Within PBE+D4, MgZn$_{4}$S$_{5}$ (R3m) (+3% (0001) biaxial strain, out-of-plane dimension fixed) is found to have a CBM effective mass of 0.17 mₑ. CsCuCl$_{2}$ (Cmcm) was studied in r2SCAN, where its CBM effective mass equals 0.37 mₑ.